DFT results

tetragonal ZrSiO₄ [I4₁/amd, No. 141], V_Zr, charge +1, spin 1/2, about C1 symmetry, nucleus: O with 1 Si at 1.70 Å and 1 Zr at 2.38 Å, with the most spin
functional: DFT-HSE06
remark: the state is in doubt
p-projected spin magnetization within the atom's PAW sphere: 0.701 electrons

gaseous Au(OH)⁺, cation of: hydroxogold
functional: ωB97M-V//ωB97X-D3(BJ)
ground-state multiplicity: 2

N at the asymmetric 60° grain boundary (-9 3 4)/(-5 -1 20) in C11b MoSi2, lowest-energy configuration from the search, coverage 3.32 nm⁻²
functional: r2SCAN + Landauer transport
remark: this method missed its lab check on pure metals' clean boundaries; the solute changed the boundary's structure; sensitive to the cell, as the crystal has few channels
RA_doped − RA_clean: 8.8 fΩ m²
RA product: 29.8 fΩ m²
mean electron reflectivity seen from the (-9 3 4) grain: 77.4 %
mean electron reflectivity seen from the (-5 -1 20) grain: 80.8 %
Landauer conductance per unit area: 0.02656 ×10¹⁵ S/m²

initially bare AlN(10-10), after replacing 4.3 N per nm² by 3 Cl each, reaction N(surface) + 3/2 Cl2(g) → 3 Cl(surface) + 1/2 N2(g), 0.93 nm² cell
functional: RPBE//r2SCAN+rVV10
remark: not checked against measurements; a rebuilt layer, which a real surface needn't reach
average ΔE of reaction over the coverage range from zero to the present coverage: -4.46 eV